{"formula": "Rb2CoBr4", "sg": "No. 62", "xc": "r2SCAN+U+rVV10", "splitting between the top valence band and the next same-spin band [eV]": 0.00}
{"formula": "Sc4RuGa3", "sg": "No. 25", "xc": "r²SCAN", "nearest-neighbour spacing d(Ga–Ga) [angstrom]": 2.63, "nearest-neighbour bond length d(Ru–Ga) [angstrom]": 2.63, "nearest-neighbour bond length d(Sc–Ru) [angstrom]": 2.67, "nearest-neighbour bond length d(Sc–Ga) [angstrom]": 2.78}
{"formula": "NaCuMgS2", "sg": "No. 13", "xc": "r²SCAN", "splitting of the top two valence bands [eV]": 0.02}
{"formula": "Sc6Pt5Zn", "sg": "Immm", "xc": "r²SCAN", "wavelength of the reflectance dip [nm]": 420, "reflectance at the dip minimum [%]": 23}
{"formula": "AgAuZn", "sg": "No. 187", "xc": "r²SCAN", "volume per atom [Å3/atom]": 16.5}
{"formula": "Na3AsSe3", "sg": "No. 198", "xc": "r2SCAN+rVV10", "stiffness coefficient c11 [GPa]": 38.7, "stiffness coefficient c12 [GPa]": 15.4, "stiffness coefficient c44 [GPa]": 13.3}
{"formula": "RuRh5Pt2", "sg": "No. 139", "xc": "r²SCAN", "Ru 4d orbital occupancy per atom": 7.1, "centroid of the occupied Ru 4d PDOS (E_F = 0) [eV]": -3.21, "Rh 4d orbital occupancy per atom": 8.1, "centroid of the occupied Rh 4d PDOS (E_F = 0) [eV]": -3.14, "Pt 5d orbital occupancy per atom": 8.9, "centroid of the occupied Pt 5d PDOS (E_F = 0) [eV]": -3.75}
{"formula": "WCo2B4", "sg": "No. 71", "xc": "r²SCAN", "average Bader charge of W [e]": 1.25, "average Bader charge of Co [e]": 0.26, "average Bader charge of B [e]": -0.44}
{"formula": "1T-LiTiS2", "sg": "P-3m1", "xc": "r2SCAN with spin–orbit coupling", "magnetocrystalline anisotropy K [MJ/m³]": -0.037, "magnetic anisotropy energy (MAE) [meV per magnetic atom]": -0.015, "total spin magnetisation (μ₀M_spin) [T]": 0.16}
{"formula": "CuInF6", "sg": "No. 12", "xc": "r2SCAN+rVV10", "total magnetic moment per atom [μB/atom]": 0.00}
{"formula": "VW2Mo", "sg": "No. 71", "xc": "r²SCAN", "stiffness coefficient c44 [GPa]": 154, "stiffness coefficient c55 [GPa]": 105, "stiffness coefficient c66 [GPa]": 110}
{"formula": "AmB4O8", "sg": "No. 15", "xc": "r²SCAN", "electron DOS mass m_de [mₑ]": 11, "conduction band effective density of states N_c at 300 K [cm⁻³]": 9.1e+20, "energy distance to the next-lowest conduction band with the same spin orientation [eV]": 0.00, "energy separation to the opposite-spin conduction band minimum [eV]": 2.19, "valence-band hole effective mass [mₑ]": 6.7, "hole density-of-states effective mass [mₑ]": 5.0}
{"formula": "NiGa2Te4", "sg": "No. 1", "xc": "r2SCAN+rVV10", "volume per atom [Å3/atom]": 28.7}
{"formula": "VCrC", "sg": "No. 43", "xc": "r²SCAN", "largest sphere-integrated spin magnetisation [μB]": 1.31, "average spin splitting in the highest 1 eV of occupied states [eV]": 0.062, "mean spin splitting ⟨ΔE_s⟩ of the empty bands (lowest 1 eV) [eV]": 0.050, "maximum spin polarisation of the current [%]": 23, "stabilization energy of the best altermagnetic state over the best competing magnetic state [meV per magnetic atom]": 4.6}
{"formula": "α-strontium bromide", "xc": "r2SCAN+rVV10 shifted to the HSE06 gap", "refractive index n (λ → ∞)": 1.84, "electronic part of the relative permittivity (ε_el)": 3.38, "refractive index at 589 nm": 1.87, "birefringence in the long-wavelength limit": 0.016, "birefringence at a wavelength of 589 nm": 0.017, "Abbe coefficient": 34}
{"formula": "Cs2Pu3O6", "sg": "No. 12", "xc": "HSE", "calculated minimum direct band gap [eV]": 0.26}
{"formula": "Ga5As3S3", "sg": "Pmm2", "xc": "r²SCAN", "electron DOS mass m_de [mₑ]": 0.17, "conduction band effective density of states N_c at 300 K [cm⁻³]": 1.7e+18, "energy difference between the first and second conduction bands [eV]": 0.74, "valence-band hole effective mass [mₑ]": 0.29, "hole density-of-states effective mass [mₑ]": 0.91, "effective density of states in the valence band at 300 K [cm⁻³]": 2.2e+19}
{"formula": "Sc2ZrCo3", "sg": "No. 164", "xc": "r²SCAN", "total magnetic moment per atom [μB/atom]": 0.23}
{"formula": "KAm(NH2)4", "sg": "No. 15", "xc": "r²SCAN", "avg. Bader vol. (K) [Å3]": 21.1, "avg. Bader vol. (Am) [Å3]": 19.6, "avg. Bader vol. (N) [Å3]": 19.4, "avg. Bader vol. (H) [Å3]": 5.5}
{"formula": "Li2AgLaBr6", "sg": "No. 146", "xc": "r2SCAN+rVV10", "volume per atom [Å3/atom]": 27.3}
{"formula": "Ni5PdBr12", "sg": "No. 12", "xc": "r2SCAN+U+rVV10", "total magnetic moment per atom [μB/atom]": 0.00}
{"formula": "Y4Co2Ga5", "sg": "No. 10", "xc": "r²SCAN", "D(E_F) [per eV per atom]": 0.57}
{"formula": "Zn2PdF6", "sg": "P-31m", "xc": "r²SCAN", "hole effective mass in the ab plane [mₑ]": 7.7, "effective hole mass along the crystallographic c axis [mₑ]": 14}
{"formula": "VWP4", "sg": "No. 8", "xc": "r²SCAN", "magnitude of the V spin magnetic moment with spin-orbit coupling [μB]": 0.44, "total spin moment M_spin with spin–orbit coupling (SOC) [μB per formula unit]": 0.58}